Calculated properties

Within ωB97X-D3(BJ), the transition state of the gas-phase protolysis NiCp2 + CH3CH2OH → Ni(CH3CH2O)Cp + CpH (triplet pathway) is found to have an imaginary frequency magnitude of 962 cm-1, a Hirshfeld charge of the first reactant fragment of 0.09 e and a spin density summed over the first reactant's atoms of 1.90.
Intact adsorbed MoO2Cl2 on AlN(0001) with its top Al layer fully capped by OH and H2O in a 3:1 ratio (areal coverage of 1.00 per square nanometer) was studied in r2SCAN on r2SCAN+rVV10 geometries (remark: the slab has an unscreened polarization field; the surface is metastable, as it has a lower form), where its E_vac(with adsorbate) − E_vac(without adsorbate) equals 0.79 eV.
a single Co atom adsorbed on a pseudomorphic W bilayer on Ta(110) was studied in transition-state theory on PBEsol with r2SCAN+rVV10's prefactor (remark: not checked against measurements; the added element's arrangement is assumed), where its per-path rate constant for hopping in the lowest-barrier direction at 25 °C equals 280 s⁻¹, its per-path rate constant for hopping in the lowest-barrier direction at 100 °C equals 27000 s⁻¹, its per-path rate constant for hopping in the lowest-barrier direction at 250 °C equals 4.9e+06 s⁻¹ and its per-path rate constant for hopping in the lowest-barrier direction at 400 °C equals 8.7e+07 s⁻¹.
Within LAK on r2SCAN geometries, an O atom (bonded to 3 In and 1 Ga; 3.56 Å from the defect) at two interstitial H from a split H2 (charge 0; as one H on metal and a hydroxyl; the metals nearest to either H are In at 1.8 Å, Ga at 2.6 Å, In at 2.7 Å, In at 2.7 Å and In at 2.8 Å) in indium gallium oxide (amorphous, 2 In per 1 Ga) (remark: such values missed their lab check; a learned potential made the glass; the sign means little, as η is near 1) is found to have a C_Q(¹⁷O) of 1.43 MHz.
Within PBE0-D3(BJ) on r2SCAN+rVV10 geometries, the reaction Si-H + H2 → Si-H + H2 of one molecule with one Si-H bond in a-SiCN:H with 21 at.% H (modeled as Si46N32C26H28) (for a representative 1.49 Å bond between the Si under attack (bound to 1 H, 2 N, 1 C) and the leaving-group H (bound to 1 Si)) (remark: not checked against measurements; the glass is a bond-switching model; this glass's gap and easiest reactions may be those of defects) is found to have an initial-state energy (molecule next to the bond) referenced to the free gas and the bare glass of -0.17 eV.
Within r2SCAN-D4/SMD//B3LYP-D4, the aqueous cleavage of the Si-Sb bond of SiH2(OH)-SbH2 (a cluster model of antimony-doped silicon) by acid hydrolysis with H3O⁺ (3 added explicit waters, c(etchant) = 1 mol/L, along the associative path) (remark: this method missed its lab check; the change with temperature is unreliable; probably too high, as the hydronium must stay beside the bond) is found to have a lg(k/s⁻¹) per bond from Eyring theory at 80 °C and c(etchant) = 1 mol/L of -4.4 and a lg(k/s⁻¹) per bond from Eyring theory at 160 °C and c(etchant) = 1 mol/L of -2.6.
An In atom (bonded to 5 O at 2.05 to 2.20 Å) in amorphous In-Zn oxide (In:Zn = 5:1) (defect-free, quenched sample 3) was studied in r2SCAN with semicore states (remark: such values missed their lab check, which had only other elements; a learned potential made the glass; the sign means little, as η is near 1), where its indium-115 quadrupolar coupling C_Q equals 166 MHz.
Within RPBE, a single Ge adatom on W(100) (remark: the same calculation in r2SCAN+rVV10 missed its lab check on barriers) is found to have an activation energy for adatom hopping along the easiest direction of 1.489 eV, a hopping diffusion barrier E_hop along the next-easiest direction after the easiest of 1.612 eV and a barrier for replacement of a surface-layer atom by the adatom (exchange process) of 1.907 eV.
Within HSE, a Sn dopant on a Ga site next to a N dopant on an O site in IGZO [P2/m] (ordered cations, at the O site with nearest neighbours 2 Ga + 2 Zn (d_avg = 2.03 Å), spin moment 1 μB in the +3 charge state and 0 μB in the +2 charge state) (remark: one charge is never the lowest (negative U); the pair isn't bound at some charges; such values missed their lab check) is found to have a PL FWHM (0 K, electron capture, initial charge +3) of 0.54 eV.
Within HSE06 ΔSCF on r2SCAN geometries, interstitial Se in zinc-blende ZnSe [F-43m] (charge 0, atom: Se with 1 Se at 2.33 Å and 2 Zn at 2.37 to 2.47 Å, part of the defect) (remark: such values missed their lab check, which had only other elements) is found to have a Se 3d core-level shift relative to the perfect crystal of -0.20 eV.
A C atom (bonded to O and Co; one of 5 alike) of intact adsorbed dicobalt hexacarbonyl tert-butylacetylene on bare Ge(100), with buckled dimers (p(2×2)) (coverage 0.78 per nm²) was studied in PBEsol ΔSCF on r2SCAN+rVV10 geometries (remark: its lab check passed, but had no case like this; partly dissociated, with a bond stretched by over 18%; less sure, as electrons probably drifted into a level that the hole pulls down), where its C 1s core ionization energy (relative to the vacuum level of the surface with no adsorbate, calibrated using one experimental peak) equals 291.92 eV.
An O atom (bonded to 3 Ga; 3.09 Å from the defect) at an O vacancy with one H 2.1 Å away (charge -1; as H on metal; the missing O was bonded to 1 In and 2 Ga; the metals nearest to the vacant site are Ga at 1.6 Å, Ga at 1.6 Å, In at 2.3 Å, Ga at 3.5 Å and Ga at 3.8 Å) in amorphous In-Ga-Zn-O (In:Ga:Zn = 2:3:1) was studied in LAK on r2SCAN geometries (remark: such values missed their lab check; a learned potential made the glass; metals trap two of the electrons, and in HSE06 such forms are almost never as stable as charge +1), where its C_Q(¹⁷O) equals 5.24 MHz.